At the DFT-PBEsol level, a (112̄0)-oriented ZnFrAs surface (P6̄m2) (thickness t = 8.5 Å) shows an IP of 3.32 eV.
At the HSEsol level, a (112̄0)-oriented IrNaRb₂Cl₆ surface (P3̄m1) (thickness t = 7.0 Å) shows an IP of 6.34 eV.